Rb2ZnSe2O6 [R-3m] by r2SCAN meta-GGA -> electrons per atom (filled shells, O 2p) 5.0, band centre from the valence band top (filled shells, O 2p) -2.23 eV